At the DFT-LDA level, ordered Ba0.25Ca0.75MgBi2 in I4mm (remark: doubtful: it includes the strain energy of another functional's geometry) shows a ΔE_mix vs. P4/nmm BaMgBi2 and P4/nmm CaMgBi2 of 10.05 meV atom⁻¹.